Simulation summary

Compound, Symmetry, System, Functional, Remark, Result, expt.
orthorhombic magnesium metatitanate, #63, -, SevenNet-0 (machine-learned potential), -, formation energy -2.88 eV/atom, MgTiO3 (R-3): formation enthalpy = -1576.2 kJ/mol
orthorhombic Sn3Se (tin selenide), #25, -, LDA, -, density of states within about 0.4 eV of the Fermi level 0.448 states/eV per atom, -
MoWFe2Pt4, P4/mmm, 2 + 2 superlattice, r²SCAN, -, formation energy -0.30 eV/atom, -
monoclinic Nb-Mo-W compound Nb2Mo5W5, #13, 2 + 2 superlattice, GGA-PBEsol, -, formation energy -0.05 eV/atom, -
orthorhombic ZrPdPtSiGe, #21, 1 + 1 superlattice, r²SCAN, -, reflectance at 589 nm 50.60 %; refractive index at 589 nm 2.958; extinction coefficient at 589 nm 2.878; refractive index at 193 nm 1.784; extinction coefficient at 193 nm 2.084, -
monoclinic Ni-Ti compound NiTi, #11, -, MVS, -, density of states within about 0.4 eV of the Fermi level 0.787 states/eV per atom, -
tetragonal Sc-Au-Tl-Cd compound Sc4Au2TlCd, #123, 2 + 2 superlattice, GGA-PBEsol, -, formation energy -0.59 eV/atom, -
orthorhombic Fe-Co-Ga compound FeCo3Ga2, #65, -, SCAN+rVV10, doubtful: it includes the strain energy of another functional's geometry, formation energy -0.26 eV/atom, -